Computed values

Q: What does rev-vdW-DF2 give for β-I<sub>2</sub>Pt?
A: The d<sub>min</sub>(I-Pt) is 2.619 Å.